Within LC-ωPBE-D3(BJ)/SMD//B3LYP-D4, the aqueous reaction HF + H16GeOSi9 (SMILES [OH][Ge]12[SiH2][SiH]3[SiH2][SiH]([SiH2][SiH]([SiH2]3)[SiH2]1)[SiH2]2) → H17FGeOSi9 (SMILES [OH][Ge]1([F])[SiH2][SiH]2[SiH2][SiH]([SiH3])[SiH2][SiH]([SiH2]2)[SiH2]1) (1 M undissociated species in pure water, implicit solvent only) (remark: checked against only a few measurements; the continuum hydrates HF too weakly) is found to have a ΔrG(25 °C) of -4.7 kJ/mol.

Within LC-ωPBE-D3(BJ)/SMD//B3LYP-D4, the aqueous-phase reaction between S(O)2(OH)(OOH) and SiH2(OH)(SbH2) forming H2SO4 and SiH2(OH)(OSbH2) (1 M undissociated species in pure water, implicit solvent only) (remark: checked against only a few measurements) is found to have a ΔrG(25 °C) of -442.8 kJ/mol.

the aqueous-phase reaction between HF and SiH2(OH)2 forming SiHF(OH)2 and H2 (1 M undissociated species in pure water, implicit solvent only) was studied in DLPNO-CCSD(T)/CBS//B3LYP-D4 plus ωB97M-V/SMD solvation (remark: checked against only a few measurements; the continuum hydrates HF too weakly), where its ΔrG(25 °C) equals -126.8 kJ/mol.

Within ωB97M-V/SMD//B3LYP-D4, the aqueous-phase reaction between Br2 and GeH2(GeH3)2 forming GeH3Br and GeH2Br(GeH3) (1 M undissociated species in pure water, implicit solvent only) (remark: checked against only a few measurements) is found to have a ΔrG(25 °C) of -241.0 kJ/mol and an electronic reaction energy ΔE of -239.8 kJ/mol.

the aqueous reaction H3PO4 + Si(SiH3)3(NHSiH3) → SiH3(NH2) + Si(SiH3)3(OP(O)(OH)2) (undissociated molecules at 1 mol/L in pure water, no explicit solvent) was studied in PBE0-D3(BJ)/SMD//B3LYP-D4 (remark: checked against only a few measurements), where its ΔrG(25 °C) equals -21.3 kJ/mol.

Within r2SCAN-D4/SMD//B3LYP-D4, the aqueous reaction SiF3(Si(GeH3)3) + H2O → SiF3(OH) + SiH(GeH3)3 (undissociated molecules at 1 mol/L in pure water, no explicit solvent) (remark: checked against only a few measurements) is found to have a ΔrG(25 °C) of -101.0 kJ/mol.

the aqueous reaction C2H8O2Si2 (SMILES C[Si]1(C)O[SiH2]O1) + HF → SiF(CH3)2(OSiH2OH) (1 M undissociated species in pure water, implicit solvent only) was studied in LC-ωPBE-D3(BJ)/SMD//B3LYP-D4 (remark: checked against only a few measurements; the continuum hydrates HF too weakly), where its ΔrG(25 °C) equals -116.0 kJ/mol.

the reaction HCl + Ti(OH)3(OTiF2(OH)) → TiF2Cl(OH) + Ti(OH)4 in aqueous solution (1 M undissociated species in pure water, implicit solvent only) was studied in DLPNO-CCSD(T)/CBS//B3LYP-D4 plus ωB97M-V/SMD solvation (remark: checked against only a few measurements), where its ΔrG(25 °C) equals 4.3 kJ/mol.

the aqueous-phase reaction between Si(CH3)(NH2)2(NHSiH3) and H2O2 forming Si(CH3)(NH2)2(OOH) and SiH3(NH2) (1 M undissociated species in pure water, implicit solvent only) was studied in DLPNO-CCSD(T)/CBS//B3LYP-D4 plus ωB97M-V/SMD solvation (remark: checked against only a few measurements), where its ΔrG(25 °C) equals -26.8 kJ/mol.

Within ωB97M-V/C-PCM//B3LYP-D4, the reaction HCl + TiF3(OSi(OH)3) → Si(OH)4 + TiF3Cl in aqueous solution (1 M undissociated species in pure water, implicit solvent only) (remark: checked against only a few measurements) is found to have a ΔrG(25 °C) of 6.1 kJ/mol.

Within DLPNO-CCSD(T)/CBS//B3LYP-D4 plus ωB97M-V/SMD solvation, the reaction H2O + SnF3(OSi(OH)3) → Si(OH)4 + SnF3(OH) in aqueous solution (1 M undissociated species in pure water, implicit solvent only) (remark: checked against only a few measurements) is found to have a ΔrG(25 °C) of -11.9 kJ/mol.

Within ωB97M-V/SMD//B3LYP-D4, the aqueous reaction C2H8O2Si2 (SMILES C[Si]1(C)O[SiH2]O1) + H2O → Si(OH)(CH3)2(OSiH2OH) (1 M undissociated species in pure water, implicit solvent only) (remark: checked against only a few measurements) is found to have a ΔrG(25 °C) of -78.6 kJ/mol and an electronic reaction energy ΔE of -103.8 kJ/mol.